Calculated properties

When HgAl2S4 in I-4 (wavelength: 2090) is calculated with at 2090 nm, r2SCAN carried to HSE06's gap by Miller's rule, the maximum phase-matched effective nonlinear coefficient at 2090 nm is 10.81 pm/V, the nonlinear optical figure of merit d²/n³ for phase matching at 2090 nm is 10.658 pm²/V², the powder d_eff (λ = 2090 nm) is 9.66 pm/V and the d_max at 2090 nm for E(2ω) ∥ E(ω) is 13.20 pm/V.